Simulation summary

## aqueous C2H4O2, singlet, protonated at carboxyl O; ligand, in any protonation state: acetate
ωB97M-V/SMD//B3LYP-D4 with no outer waters results
intrinsic atomic orbital charge on the most negative donor atom: -0.61 e
intrinsic atomic orbital charge on the most positive H: 0.427 e

## HSO3⁻ in water, singlet, protonated at O; ligand, in any protonation state: sulfite
ωB97M-V/SMD//B3LYP-D4 with no outer waters results
intrinsic atomic orbital charge on the most negative donor atom: -1.08 e
intrinsic atomic orbital charge on the most positive H: 0.393 e

## singly charged C3H8NO3 cation in the aqueous phase, singlet, protonated at alcohol O, amine N and carboxyl O; ligand, in any protonation state: L-serinate
ωB97M-V/SMD//B3LYP-D4 with no outer waters results
intrinsic atomic orbital charge on the most negative donor atom: -0.65 e
intrinsic atomic orbital charge on the most positive H: 0.441 e

## aqueous C2H3N3, singlet, protonated at ring N; ligand, in any protonation state: 1,2,4-triazole
ωB97M-V/SMD//B3LYP-D4 with no outer waters results
intrinsic atomic orbital charge on the most negative donor atom: -0.51 e
intrinsic atomic orbital charge on the most positive H: 0.378 e

## C6H7NO6²⁻(aq), singlet, protonated at amine N; ligand, in any protonation state: nitrilotriacetate
ωB97M-V/SMD//B3LYP-D4 with no outer waters results
intrinsic atomic orbital charge on the most negative donor atom: -0.76 e
intrinsic atomic orbital charge on the most positive H: 0.349 e

## aqueous C2H5NO2, singlet, protonated at amine N; ligand, in any protonation state: glycinate
ωB97M-V/SMD//B3LYP-D4 with no outer waters results
intrinsic atomic orbital charge on the most negative donor atom: -0.76 e
intrinsic atomic orbital charge on the most positive H: 0.390 e

## aqueous C3H5NO2S²⁻, singlet; ligand, in any protonation state: L-cysteinate
ωB97M-V/SMD//B3LYP-D4 with no outer waters results
intrinsic atomic orbital charge on the most negative donor atom: -0.82 e
intrinsic atomic orbital charge on the most positive H: 0.281 e

## H3P2O7⁻ in water, singlet, protonated at phosphoryl O ×3; ligand, in any protonation state: pyrophosphate
ωB97M-V/SMD//B3LYP-D4 with no outer waters results
intrinsic atomic orbital charge on the most negative donor atom: -1.12 e
intrinsic atomic orbital charge on the most positive H: 0.448 e

## CH3S⁻ in water, singlet; ligand, in any protonation state: methanethiolate
ωB97M-V/SMD//B3LYP-D4 with no outer waters results
intrinsic atomic orbital charge on the most negative donor atom: -0.85 e

## molecule of CH5N in an aqueous environment, singlet; ligand, in any protonation state: methylamine
ωB97M-V/SMD//B3LYP-D4 with no outer waters results
intrinsic atomic orbital charge on the most negative donor atom: -0.73 e
intrinsic atomic orbital charge on the most positive H: 0.294 e

## C3H2O4²⁻(aq), singlet; ligand, in any protonation state: malonate
ωB97M-V/SMD//B3LYP-D4 with no outer waters results
intrinsic atomic orbital charge on the most negative donor atom: -0.79 e

## C4H4O4²⁻(aq), singlet; ligand, in any protonation state: succinate
ωB97M-V/SMD//B3LYP-D4 with no outer waters results
intrinsic atomic orbital charge on the most negative donor atom: -0.80 e

## molecule of C5H5N in an aqueous environment, singlet; ligand, in any protonation state: pyridine
ωB97M-V/SMD//B3LYP-D4 with no outer waters results
intrinsic atomic orbital charge on the most negative donor atom: -0.41 e

## C2H3O2S⁻ in water, singlet, protonated at thiol S; ligand, in any protonation state: thioglycolate
ωB97M-V/SMD//B3LYP-D4 with no outer waters results
intrinsic atomic orbital charge on the most negative donor atom: -0.78 e
intrinsic atomic orbital charge on the most positive H: 0.092 e

## C4H6NO4⁻ in water, singlet, protonated at amine N; ligand, in any protonation state: L-aspartate
ωB97M-V/SMD//B3LYP-D4 with no outer waters results
intrinsic atomic orbital charge on the most negative donor atom: -0.75 e
intrinsic atomic orbital charge on the most positive H: 0.375 e

## molecule of C3H7NO2 in an aqueous environment, singlet, protonated at amine N; ligand, in any protonation state: β-alaninate
ωB97M-V/SMD//B3LYP-D4 with no outer waters results
intrinsic atomic orbital charge on the most negative donor atom: -0.76 e
intrinsic atomic orbital charge on the most positive H: 0.381 e